{"formula": "single Cs atom on free-standing monolayer 1H-WS2 with one S of the top layer substituted by O", "case": "at the saddle point for penetration through the sheet", "xc": "r²SCAN+rVV10", "shortest Cs-S distance [Å]": 2.73, "deformation energy of the sheet [eV]": 10.24}
{"formula": "unterminated 4H-SiC(11-20) surface", "case": "C atom (in CH3; bonded to 3 H, and to Si of the surface) of reacted InMe3 (split into CH3In (on C and Si), CH3 (on Si) and CH3 (on C)), θ = 0.93 nm⁻²", "xc": "PBEsol ΔSCF on r²SCAN+rVV10 geometries", "remark": "its lab check passed, but had no case like this; other products may be lower", "core-level C 1s binding energy (from the vacuum level of the adsorbate-free surface, calibrated to one measured line) [eV]": 288.76, "core-level C 1s binding-energy shift (relative to the substrate's own line) [eV]": 0.66}